DFT results

parallel-stacked bilayer InSe switched from AbbA BccB to AbbA CaaC by interlayer sliding, at -4% biaxial strain, sites lettered from the bottom, anions in capitals by optB86b-vdW (remark: not checked against measurements; sensitive to the choice of valence shells) → energy of a shear domain wall (Frenkel-Kontorova model) 0.601 eV/nm, energy of a tensile domain wall (Frenkel-Kontorova model) 1.050 eV/nm, width of a tensile domain wall (Frenkel-Kontorova model) 6.64 nm
an antiparallel bilayer of SnS2 sliding from AbC AcB to AbC BaC stacking, sites lettered from the bottom, anions in capitals by optB86b-vdW (remark: not checked against measurements; sensitive to the choice of valence shells) → energy of a shear domain wall (Frenkel-Kontorova model) 0.753 eV/nm, energy of a tensile domain wall (Frenkel-Kontorova model) 1.220 eV/nm, width of a tensile domain wall (Frenkel-Kontorova model) 5.64 nm
a bilayer of MoSSe (Se-Mo-S from the bottom) on MoSSe (S-Mo-Se from the bottom) sliding from AbA BcB to AbA CaC stacking, sites lettered from the bottom, anions in capitals by r2SCAN+rVV10 (remark: not checked against measurements) → energy of a shear domain wall (Frenkel-Kontorova model) 0.842 eV/nm, energy of a tensile domain wall (Frenkel-Kontorova model) 1.365 eV/nm, width of a tensile domain wall (Frenkel-Kontorova model) 7.03 nm
a parallel bilayer of WSe2 sliding from AbA BcB to AbA CaC stacking, at -2% biaxial strain, sites lettered from the bottom, anions in capitals by LDA (remark: not checked against measurements) → energy of a shear domain wall (Frenkel-Kontorova model) 1.090 eV/nm, energy of a tensile domain wall (Frenkel-Kontorova model) 1.691 eV/nm, width of a tensile domain wall (Frenkel-Kontorova model) 6.61 nm
parallel BN bilayer along the Ab Bc → Ab Ca sliding path, at -1% biaxial strain, sites lettered from the bottom, anions in capitals by rev-vdW-DF2 (remark: not checked against measurements; sensitive to the choice of valence shells) → energy of a shear domain wall (Frenkel-Kontorova model) 0.697 eV/nm, energy of a tensile domain wall (Frenkel-Kontorova model) 1.135 eV/nm, width of a tensile domain wall (Frenkel-Kontorova model) 11.52 nm
bilayer WS₂ (0° twist, sliding from AbA BcB to AbA CaC), under a vertical pressure of 8 GPa, sites lettered from the bottom, anions in capitals by optB86b-vdW (remark: not checked against measurements; sensitive to the choice of valence shells) → energy of a shear domain wall (Frenkel-Kontorova model) 1.916 eV/nm, energy of a tensile domain wall (Frenkel-Kontorova model) 3.045 eV/nm, width of a tensile domain wall (Frenkel-Kontorova model) 3.43 nm
an antiparallel bilayer of HfS2 sliding from AbC AcB to AbC BaC stacking, at +2% biaxial strain, sites lettered from the bottom, anions in capitals by r2SCAN+rVV10 (remark: not checked against measurements) → energy of a shear domain wall (Frenkel-Kontorova model) 0.677 eV/nm, energy of a tensile domain wall (Frenkel-Kontorova model) 1.033 eV/nm, width of a tensile domain wall (Frenkel-Kontorova model) 7.39 nm
a parallel bilayer of MoSe2 sliding from AbA BcB to AbA CaC stacking, at -2% biaxial strain, sites lettered from the bottom, anions in capitals by optB86b-vdW (remark: not checked against measurements; sensitive to the choice of valence shells) → energy of a shear domain wall (Frenkel-Kontorova model) 0.936 eV/nm, energy of a tensile domain wall (Frenkel-Kontorova model) 1.488 eV/nm, width of a tensile domain wall (Frenkel-Kontorova model) 6.60 nm
an antiparallel bilayer of SnSe2 sliding from AbC AcB to AbC BaC stacking, at -2% biaxial strain, sites lettered from the bottom, anions in capitals by r2SCAN+rVV10 (remark: not checked against measurements) → energy of a shear domain wall (Frenkel-Kontorova model) 0.741 eV/nm, energy of a tensile domain wall (Frenkel-Kontorova model) 1.226 eV/nm, width of a tensile domain wall (Frenkel-Kontorova model) 6.59 nm
an antiparallel bilayer of PtS2 sliding from AbC AcB to AbC BaC stacking, under a vertical pressure of 4 GPa, sites lettered from the bottom, anions in capitals by rev-vdW-DF2 (remark: not checked against measurements; sensitive to the choice of valence shells) → energy of a shear domain wall (Frenkel-Kontorova model) 1.374 eV/nm, energy of a tensile domain wall (Frenkel-Kontorova model) 2.283 eV/nm, width of a tensile domain wall (Frenkel-Kontorova model) 3.27 nm
α-In₂Se₃ bilayer whose upper layer (4-fold side up) shifts laterally from BaCcB to CbAaC over an AbBcA lower layer (4-fold side down), at +1% biaxial strain, sites lettered from the bottom, anions in capitals by rev-vdW-DF2 (remark: not checked against measurements; sensitive to the choice of valence shells) → energy of a shear domain wall (Frenkel-Kontorova model) 0.693 eV/nm, energy of a tensile domain wall (Frenkel-Kontorova model) 1.242 eV/nm, width of a tensile domain wall (Frenkel-Kontorova model) 5.55 nm
a bilayer of α-In2Se3-type Ga2Se3 (fourfold side down) on α-In2Se3-type Ga2Se3 (fourfold side up) sliding from AcBbA BcCaB to AcBbA CaAbC stacking, sites lettered from the bottom, anions in capitals by r2SCAN+rVV10 (remark: not checked against measurements) → energy of a shear domain wall (Frenkel-Kontorova model) 0.692 eV/nm, energy of a tensile domain wall (Frenkel-Kontorova model) 1.248 eV/nm, width of a tensile domain wall (Frenkel-Kontorova model) 7.79 nm
2L-HfSe₂ (antiparallel, AbC AcB → AbC BaC sliding), under a vertical pressure of 2 GPa, sites lettered from the bottom, anions in capitals by LDA (remark: not checked against measurements) → energy of a shear domain wall (Frenkel-Kontorova model) 0.889 eV/nm, energy of a tensile domain wall (Frenkel-Kontorova model) 1.393 eV/nm, width of a tensile domain wall (Frenkel-Kontorova model) 5.08 nm
bilayer of WSSe (Se-W-S from the bottom) on WSSe (S-W-Se from the bottom) sliding from AbA BcB to AbA CaC stacking, sites lettered from the bottom, anions in capitals by LDA (remark: not checked against measurements) → energy of a shear domain wall (Frenkel-Kontorova model) 1.020 eV/nm, energy of a tensile domain wall (Frenkel-Kontorova model) 1.600 eV/nm, width of a tensile domain wall (Frenkel-Kontorova model) 6.51 nm
2L-PtSe₂ (antiparallel, AbC AcB → AbC BaC sliding), under a vertical pressure of 2 GPa, sites lettered from the bottom, anions in capitals by rev-vdW-DF2 (remark: not checked against measurements; sensitive to the choice of valence shells) → energy of a shear domain wall (Frenkel-Kontorova model) 1.177 eV/nm, energy of a tensile domain wall (Frenkel-Kontorova model) 1.958 eV/nm, width of a tensile domain wall (Frenkel-Kontorova model) 3.48 nm
bilayer of α-In2Se3-type Ga2S3 (fourfold side down) on α-In2Se3-type Ga2S3 (fourfold side up) sliding from AcBbA BcCaB to AcBbA CaAbC stacking, sites lettered from the bottom, anions in capitals by rev-vdW-DF2 (remark: not checked against measurements; sensitive to the choice of valence shells) → energy of a shear domain wall (Frenkel-Kontorova model) 0.651 eV/nm, energy of a tensile domain wall (Frenkel-Kontorova model) 1.196 eV/nm, width of a tensile domain wall (Frenkel-Kontorova model) 7.46 nm
two-layer H-MoTe₂ slab in parallel orientation shearing from AbA-BcB to AbA-CaC stacking order, at -2% biaxial strain, sites lettered from the bottom, anions in capitals by r2SCAN+rVV10 (remark: not checked against measurements) → energy of a shear domain wall (Frenkel-Kontorova model) 0.855 eV/nm, energy of a tensile domain wall (Frenkel-Kontorova model) 1.362 eV/nm, width of a tensile domain wall (Frenkel-Kontorova model) 6.45 nm
2L-ZrSe₂ (antiparallel, AbC AcB → AbC BaC sliding), at -4% biaxial strain, sites lettered from the bottom, anions in capitals by LDA (remark: not checked against measurements; rough, as the gap is nearly or fully closed) → energy of a shear domain wall (Frenkel-Kontorova model) 0.506 eV/nm, energy of a tensile domain wall (Frenkel-Kontorova model) 0.777 eV/nm, width of a tensile domain wall (Frenkel-Kontorova model) 5.66 nm
a parallel bilayer of MoS2 sliding from AbA BcB to AbA CaC stacking, under a vertical pressure of 1 GPa, sites lettered from the bottom, anions in capitals by r2SCAN+rVV10 (remark: not checked against measurements) → energy of a shear domain wall (Frenkel-Kontorova model) 1.079 eV/nm, energy of a tensile domain wall (Frenkel-Kontorova model) 1.761 eV/nm, width of a tensile domain wall (Frenkel-Kontorova model) 5.72 nm
bilayer of α-In2Se3-type In2S3 (fourfold side up) on α-In2Se3-type In2S3 (fourfold side down) sliding from AbBcA BaCcB to AbBcA CbAaC stacking, sites lettered from the bottom, anions in capitals by optB86b-vdW (remark: not checked against measurements; a layer's own planes slip at some shifts, so it may keep its form only by symmetry; sensitive to the choice of valence shells) → energy of a shear domain wall (Frenkel-Kontorova model) 0.748 eV/nm, energy of a tensile domain wall (Frenkel-Kontorova model) 1.325 eV/nm, width of a tensile domain wall (Frenkel-Kontorova model) 6.00 nm